Calculated properties

PBEsol+D3(BJ) gives CuPt-type GaInP2 (11-20) (film thickness 4.1 Å) an ionization potential (IP) of 5.58 eV. PBE gives neutral Te on the W site in MoWTe4 [#187] (24-site supercell, all Δμ = 0 relative to the elemental phases) (remark: doubtful: it includes the strain energy of another functional's geometry) a formation energy E_f of 2.66 eV.